Simulation summary

When the reaction Ru(cymene)(tmm)* → Ru(tmm)* + cymene* on Ru(0001) precovered with 10.1 H per nm² (1.59 nm² cell, cymene: p-cymene, tmm: trimethylenemethane) is calculated with rev-vdW-DF2 (remark: this method missed its lab check on clean surfaces' barriers; the search may have missed a lower arrangement of the layer; any barrier to entering the layer is left out; DFT didn't follow the whole path), the saddle-point energy with respect to the gaseous reactant is -0.30 eV. When rutile-phase TiO2 doped substitutionally with 1 In in place of Ti and interstitially with 1 Li per 16 formula units (lowest arrangement found, stress-free, space group P1) is calculated with r2SCAN+rVV10 (remark: not checked against measurements; the rutile cell can't hold a distortion that may lower it), the O-projected weight of the valence band edge is 0.98, the relative contribution of Ti orbitals to the CB edge is 0.94 and the relative contribution of O orbitals to the CB edge is 0.06. We ran r2SCAN+rVV10 on the band of the Ga-O stretch of OH bonded to Ga (one mode per cell) at the reacting site before the step O-SiH2(NEt2)* + H2O → O-SiH2(OH)* + HNEt2 (earlier: SiH2(NEt2)2 binds at O-H and loses NEt2 as HNEt2) on amorphous InGaZnO4 surface model (OH coverage = 6.9 nm⁻²) (1.2 nm² cell) (remark: not checked against measurements; one small patch, and a learned potential made the glass) and found that its out-of-plane IR intensity per cell is 20 km/mol. When Mn replacing Al at the coincidence-site interface joining the (110) face of NiAl to the N-terminated (000-1) face of wurtzite AlN (one solute atom per 0.93 nm², matched at 8:11 surface cells, rotated by 12.4°, AlN strained by 3.7% and -2.7%) is calculated with r2SCAN meta-GGA (remark: not checked against measurements; an idealized interface, with no sites tried inside the AlN; the conductor would break within itself first; includes a transfer of charge that parted faces wouldn't have), the impurity segregation energy to the cleaved AlN face from substitutional solution in bulk NiAl (negative favours segregation) is -0.83 eV. We ran HSE06 hybrid DFT on Nb replacing Al in corundum (aluminum(III) oxide) (charge -1, spin 3/2, about C3 symmetry, nucleus: O with 4 Al at 1.85 to 2.00 Å, 3.23 Å from the atom with the most spin, mean of 3 alike) and found that its isotropic ¹⁷O HFCC is -1.28 MHz, its ¹⁷O dipolar hyperfine coupling T (A∥ = a_iso + 2T) is -0.48 MHz, its electric quadrupole interaction constant eQV_zz/h of O-17 is 2.27 MHz, its EFG asymmetry parameter η is 0.48, its spin-up minus spin-down electron count in the atom's Voronoi cell is 0.013 electrons and its spin-up minus spin-down p occupation in the atom's PAW sphere is 0.003 electrons. When wurtzite GaN with 16.7% Zn and 16.7% Si on the cation sublattice ((0001) film at -2% biaxial strain, one quasi-random Ga32Zn8Si8N48 cell, uniform polarization reversal through the layered hexagonal structure) is calculated with DFT (PBEsol) (remark: not checked against measurements), the barrier height for polarization switching is 605.0 meV per formula unit, the energy difference between the reversed and initial states at fixed dopant positions is 1.9 meV per formula unit and the spontaneous polarisation along c, taken as half the switched charge is 145.3 μC cm⁻². We ran r2SCAN meta-GGA on an O atom (bonded to 2 In and 2 Zn; 3.89 Å from the defect) at an O vacancy holding two H (charge +2; as one H on metal and a hydroxyl; the missing O was bonded to 1 In and 3 Zn; nearest metals Zn at 1.7 Å, In at 1.9 Å, Zn at 2.2 Å, Zn at 2.7 Å and In at 3.3 Å) in In-Zn-O in the amorphous phase (In:Zn at. ratio 1:2) (remark: such values missed their lab check; a learned potential made the glass) and found that its ¹⁷O quadrupole coupling constant (C_Q) is -3.08 MHz and its EFG asymmetry parameter η is 0.46. We ran r2SCAN with semicore states on an O atom (bonded to 5 In at 2.16 to 2.60 Å) in In-Ga-O in the amorphous phase (In:Ga at. ratio 2:1) (defect-free, quenched sample 3) (remark: such values missed their lab check; a learned potential made the glass) and found that its ¹⁷O quadrupole coupling constant (C_Q) is 1.93 MHz.